Simulation summary

HSE06 gives a selenium-site vacancy (V_Se) in Ga2Se5 (gallium selenide) [#12] (Wyck. 4i, x/a = 0.41, y/b = 0, z/c = 0.12) (remark: By its imaginary polar vibration the perfect crystal would distort at 0 K, and these numbers are for the undistorted form) a trap level Et − Ev (-/2-) of 1.75 eV and a trap depth Ec − Et (-/2-) of 0.11 eV.

HSE06 gives the (100) face of PdPS [#60] (S termination above Pd, from the bulk band edges) a CBM depth below vacuum of 4.41 eV.

r²SCAN gives the (112) face of Ca2Zn3Ga4Ge (calcium zinc gallium germanide) [#115] (ZnGa termination above Ca2ZnGa2Ge) a WF of 3.87 eV.

r²SCAN predicts that a random solid solution of Ca0.257Ba0.743F2 [#225] has a mean nearest-neighbor Ba–F bond distance of 2.66 Å and a mean nearest-neighbor Ca–F bond distance of 2.46 Å.